* tetragonal Heusler Rh2FeSn, Mössbauer hyperfine parameters of 119Sn: r2SCAN isomer shift at Sn nuclei (CaSnO3 or SnO2 standard) 1.27 mm/s, ΔE_Q(Sn) 0.23 mm/s, Sn-site V_zz -2.82 ×10²¹ V/m², (V_xx − V_yy)/V_zz at the Sn site 0.00